La4CoTe [C2/c] | r2SCAN | formation energy per atom -0.5 eV/atom
UCmO4 [R-3m] | r²SCAN+U | net magnetic moment 0.00 μB per formula unit
Ca8La [I4/mmm] | r2SCAN | 3d-projected local density of states at the Fermi level per eV per calcium atom 0.56 | 5d-projected local density of states at the Fermi level per eV per lanthanum atom 1.08 | 4f-projected local density of states at the Fermi level per eV per lanthanum atom 0.062
MoNiPt2 [I4/mmm] | r2SCAN | volume-specific absorption cross-section σ_abs/V of a small sphere in H₂O (400–700 nm) 6.3 μm²/μm³ | volume-specific absorption cross-section σ_abs/V of a small sphere in H₂O (700–1350 nm) 3.0 μm²/μm³
CeFeSiN [P4/nmm], 57Fe Mössbauer spectrum | r2SCAN | iron isomer shift referenced to α-Fe foil 0.12 mm/s | iron quadrupole splitting Δ -0.42 mm/s | Vzz(Fe) -2.49 ×10²¹ V/m² | iron electric field gradient (EFG) asymmetry parameter 0.00 | spin magnetic moment in the Fe atomic sphere 2.26 Bohr magnetons
Y3NiIr [C2/m] | r2SCAN | reflectivity at 450 nm 51 % | reflectivity at 550 nm 53 % | reflectivity at 633 nm 53 % | reflectivity at 650 nm 53 %
Y8Ge3PTe4 [R-3m] | r²SCAN+rVV10 | worst-axis resistivity scaling figure of merit ρ0 × λ 51.3 ×10⁻¹⁶ Ω m²
GaUI6 [C2/m] | r²SCAN+rVV10 | mean Ga Bader volume 18.9 Å³ | mean U Bader volume 21.3 Å³ | mean I Bader volume 47.7 Å³
Cd3UO6 [R-3] | r2SCAN | electron density-of-states effective mass 39 m₀ | effective conduction band density of states (300 K) 6.2e+21 cm^-3 | energy separation to the next conduction band 0.12 eV | effective hole mass 4.7 m₀ | valence-band density-of-states effective mass 14 m₀ | valence-band effective DOS at 300 K 1.3e+21 cm^-3
Na2ThUN4 [P2/m] | r²SCAN with spin–orbit coupling | energy separation of the spin-split valence bands 0.00 meV | spin-splitting parameter α of the valence band 0.00 eV Å | conduction-electron spin splitting 0.00 meV | conduction band spin splitting parameter αc 0.00 eV Å
Ti2Pd3Cu2 [C2/m] | r2SCAN | volume-specific absorption cross-section σ_abs/V of a small sphere in H₂O (400–700 nm) 9.9 μm²/μm³ | volume-specific absorption cross-section σ_abs/V of a small sphere in H₂O (700–1350 nm) 3.9 μm²/μm³
MgAuAl4Ge2 [R-3m] | r2SCAN | occupation n_4p per Ge atom 3.5 | EF-referenced center of mass of the occupied Ge 4p partial DOS -2.93 eV
MgMnAsO6 [P-31c] | r²SCAN+U | magnetic polarization J 0.26 T | DOS spin polarization at EF 100 %
Fe8Ge2B3 [Pmmn] | r2SCAN | occupation n_3d per Fe atom 6.8 | EF-referenced center of mass of the occupied Fe 3d partial DOS -2.94 eV | occupation n_4s per Ge atom 1.4 | EF-referenced center of mass of the occupied Ge 4s partial DOS -10.04 eV | occupation n_4p per Ge atom 3.2 | EF-referenced center of mass of the occupied Ge 4p partial DOS -4.60 eV
Hf2RhPt [Pmc21] | r2SCAN | bare conduction-electron plasma energy Ep 3.32 eV | smallest eigenvalue of the unscreened plasma frequency tensor 3.24 eV | lowest bulk plasmon energy 14.15 eV | solar absorptance at zero transmittance 47 % | daylight transmittance of a 10 nm film 26 % | hyperbolic bandwidth 0.00 eV
BeSnCl4 [Pmn21] | r²SCAN+rVV10 | E above hull 41 meV atom⁻¹ | atomization energy per atom 3.52 eV/atom | D_calc 2.95 g cm⁻³ | formation energy per atom including spin-orbit coupling -1.416 eV/atom